When GaN in P-6m2, hexagonal is calculated with PET-MAD-S 1.6 (machine-learned potential), the energy relative to wurtzite is 954.5 meV per atom.

We ran PET-OMat-S+D3(BJ) (machine-learned potential) on layered hexagonal AlN (relaxed from P63/mmc) and found that its energy relative to wurtzite is 95.11 meV per atom.